First-principles data

Crystal; System; Theory; Remark; D-field in the middle of the film [μC cm⁻²]
a shorted capacitor of wurtzite Al0.67Sc0.33N (0001) between VN(001) electrodes; 8 cation planes thick, ordered alloy with zigzag chains of the rarer cation, rock-salt VN strained to fit the film, abrupt single-domain model; r2SCAN+rVV10; "not checked against measurements; sensitive to spin"; 97.3